hybrid DFT (HSE06) predicts that Ga on Al's site next to Si on Al's site in α-Al2O3 (R-3c) (charge 0, spin 1/2, about C3 symmetry, nucleus: O with 4 Al at 1.82 to 2.02 Å, 4.17 Å from the atom with the most spin, mean of 3 alike) (remark: this charge is never the stable one) has a principal component of A(¹⁷O) with the smallest absolute value of -8.25 MHz, a ¹⁷O HFC principal value Aii (second largest in magnitude) of -8.29 MHz, a largest-magnitude principal value of the ¹⁷O hyperfine tensor of -10.3 MHz and a core-polarization contribution to the ¹⁷O isotropic hyperfine coupling constant of 0.29 MHz.
hybrid DFT (HSE06) predicts that a nearest-neighbor Sn_Hf–Ta_Hf pair in monoclinic hafnium(IV) oxide (charge 0, spin 1/2, about C1 symmetry, nucleus: O with 3 Hf at 2.14 to 2.21 Å and 1 Sn at 2.21 Å, 2.21 Å from the atom with the most spin) (remark: this charge is never the stable one) has a principal component of A(¹⁷O) with the smallest absolute value of -73.6 MHz, a ¹⁷O HFC principal value Aii (second largest in magnitude) of -73.9 MHz, a largest-magnitude principal value of the ¹⁷O hyperfine tensor of -106 MHz and a core-polarization contribution to the ¹⁷O isotropic hyperfine coupling constant of 7.62 MHz.